Calculated properties

revPBE run on Ta₃Nb₂C₅ in I4/mmm, #139 finished: mean density of states in a window of roughly ±0.2 eV centred on E_F = 0.338 states/eV per atom
DFT (PBEsol) run on Au₄AgPdSn₂ in R3m, #160, in the Ni₄AgPdSn₂ lattice finished: mean density of states in a window of roughly ±0.2 eV centred on E_F = 0.269 states/eV per atom
DFT (r2SCAN) run on CoPt3Si4 in Pm, +0.5% biaxial strain in the (001) plane finished: mean density of states in a window of roughly ±0.2 eV centred on E_F = 0.255 states/eV per atom, E_strain = 0.758 meV/atom, mean in-plane stress σ_∥ (positive = tensile) = 1.696 GPa
DFT (PBEsol) run on Ir₇Ni in C2/m, #12, +1.2% biaxial strain parallel to (100) finished: mean density of states in a window of roughly ±0.2 eV centred on E_F = 1.128 states/eV per atom, E_strain = 9.347 meV/atom, mean in-plane stress σ_∥ (positive = tensile) = 8.825 GPa
DFT (PBE) run on CaGa2 in P6/mmm finished: mean density of states in a window of roughly ±0.2 eV centred on E_F = 0.437 states/eV per atom, mean Fermi velocity ⟨v_F⟩ = 7.100 10⁵ m/s
DFT (r2SCAN) run on VWMoSi₆ in Fmm2, #42, shear strain of +6.75% between the [100] and [010] directions finished: mean density of states in a window of roughly ±0.2 eV centred on E_F = 0.326 states/eV per atom
DFT (r2SCAN) run on δ-TiCu, +2.4% [100] uniaxial strain finished: mean density of states in a window of roughly ±0.2 eV centred on E_F = 1.050 states/eV per atom, mean Fermi velocity ⟨v_F⟩ = 4.241 10⁵ m/s, E_strain = -2.648 meV/atom, uniaxial stress (tension positive) = -1.033 GPa
DFT (PBE) run on ZrVW in Imma, +1.2% biaxial strain in the (010) plane finished: mean density of states in a window of roughly ±0.2 eV centred on E_F = 1.239 states/eV per atom, E_strain = 3.776 meV/atom, mean in-plane stress σ_∥ (positive = tensile) = 2.777 GPa
DFT (PBE) run on ZrVSiGe in Pmm2, at 2.5 GPa finished: mean density of states in a window of roughly ±0.2 eV centred on E_F = 0.537 states/eV per atom
r2SCAN+D4 run on hexagonal ErSi₂ (remark: doubtful) finished: mean density of states in a window of roughly ±0.2 eV centred on E_F = 1.277 states/eV per atom, mean Fermi velocity ⟨v_F⟩ = 3.035 10⁵ m/s
DFT (PBEsol) run on Si₃Ge₂Sn in P3m1, #156 (remark: doubtful) finished: mean density of states in a window of roughly ±0.2 eV centred on E_F = 0.072 states/eV per atom
DFT (LDA) run on HfMo in P6̄m2, #187, in the HfV lattice finished: mean density of states in a window of roughly ±0.2 eV centred on E_F = 1.277 states/eV per atom, mean Fermi velocity ⟨v_F⟩ = 3.355 10⁵ m/s
r2SCAN+rVV10 run on RuNi in P4/mmm, #123, shear strain of +1.5% between the [001] and [100] directions finished: mean density of states in a window of roughly ±0.2 eV centred on E_F = 1.204 states/eV per atom, mean Fermi velocity ⟨v_F⟩ = 4.122 10⁵ m/s, E_strain = 1.621 meV/atom, shear stress component = 2.909 GPa
DFT (LDA) run on Mg₂PbAsBr₃ in P4/mmm, #123 finished: mean density of states in a window of roughly ±0.2 eV centred on E_F = 0.138 states/eV per atom
LAK run on Sr₂TiRuO₆ in I4/m, #87, +2.4% biaxial strain parallel to (001) finished: mean density of states in a window of roughly ±0.2 eV centred on E_F = 0.222 states/eV per atom, degree of spin polarisation around E_F = -100 %, maximum local spin moment = 1.428 μB
r2SCAN+D3(BJ) run on CuCdAsBr, two-dimensional (2D) nanosheet finished: mean density of states in a window of roughly ±0.2 eV centred on E_F = 0.231 states/eV per atom
DFT (r2SCAN) run on TlAuP₂ in R3m, #160 finished: mean density of states in a window of roughly ±0.2 eV centred on E_F = 0.583 states/eV per atom, mean Fermi velocity ⟨v_F⟩ = 6.097 10⁵ m/s
DFT (PBE) run on cubic perovskite YRh₃B finished: mean density of states in a window of roughly ±0.2 eV centred on E_F = 0.706 states/eV per atom
PW91 run on SnGe in P63mc finished: mean density of states in a window of roughly ±0.2 eV centred on E_F = 0.043 states/eV per atom
DFT (r2SCAN) run on SiSn in Fm3̄m, #225 finished: mean density of states in a window of roughly ±0.2 eV centred on E_F = 0.507 states/eV per atom, mean Fermi velocity ⟨v_F⟩ = 12.90 10⁵ m/s, Voigt–Reuss–Hill shear modulus = 28.04 GPa, Hill-averaged Young's modulus = 74.60 GPa, relative energy vs. the R3̄m polymorph = 181.8 meV/atom, Voigt-Reuss-Hill Poisson ratio ν_VRH = 0.330
DFT (LDA) run on HfTi₃C₃N in R3m, #160, -1% biaxial strain parallel to (0001) finished: mean density of states in a window of roughly ±0.2 eV centred on E_F = 0.182 states/eV per atom
SCAN run on alpha-WP₂, -1.6% [010] uniaxial strain finished: mean density of states in a window of roughly ±0.2 eV centred on E_F = 0.218 states/eV per atom
DFT (PBEsol) run on HfMoN₂ in P6̄m2, #187 finished: mean density of states in a window of roughly ±0.2 eV centred on E_F = 0.610 states/eV per atom, mean Fermi velocity ⟨v_F⟩ = 2.933 10⁵ m/s
PBE+D3(BJ) run on HfTaSnS₆ in P3m1, #156, at 4 GPa finished: mean density of states in a window of roughly ±0.2 eV centred on E_F = 0.247 states/eV per atom